Calculated properties

Crystal & Case & Method & Remark & Change in energy once the other metal atoms can change sites [eV] \\
\hline
δ-ZnCl$_{2}$(100) surface & vacancy left by removing a top Zn atom (originally bonded to 4 Cl) and 2 Cl, periodic surface cell, 1.82 nm² in area & ωB97M-V//r²SCAN+rVV10 & not checked against measurements & -0.75 \\
α-AlF$_{3}$(01$\bar{1}$2) at its sixfold-coordinated site & vacancy left by removing a top Al atom (originally bonded to 6 F) and 3 F, periodic surface cell, 1.92 nm² in area & ωB97M-V//r²SCAN+rVV10 & not checked against measurements & -0.27 \\
ZnF2(110) & vacancy left by removing a top Zn atom (originally bonded to 5 F) and 2 F, 1.65 nm² cell & r²SCAN+rVV10 & not checked against measurements & -0.69 \\
bare Cu2O(111) & vacancy left by removing a top Cu atom (originally bonded to 1 O) and putting 1 H in its place, 1.24 nm² cell & rev-vdW-DF2//r²SCAN+rVV10 & not checked against measurements; its electronic state is in doubt & -0.35 \\
GaF$_{3}$(01$\bar{1}$2) (6-fold coordinated site) & vacancy left by removing a top Ga atom (originally bonded to 6 F) and 3 F, periodic surface cell, 2.01 nm² in area & HSE06-D3(BJ)//r²SCAN+rVV10 & not checked against measurements & -0.92 \\
(110) facet of CuCl & vacancy left by removing a top Cu atom (originally bonded to 3 Cl) and 1 Cl, periodic surface cell, 1.60 nm² in area & rev-vdW-DF2//r²SCAN+rVV10 & not checked against measurements; the whole slab distorted, so it may not be the real surface & -0.13 \\